First-principles data

When [Mn(OH)2(H2O)3](aq) (distorted trigonal bipyramidal, sextet) is calculated with ωB97M-V/SMD//B3LYP-D4 with no outer waters, the Wiberg bond order from Mn to hydroxide is 0.33, the lowest Wiberg bond order from Mn to water is 0.12 and the highest Wiberg bond order from Mn to water is 0.13.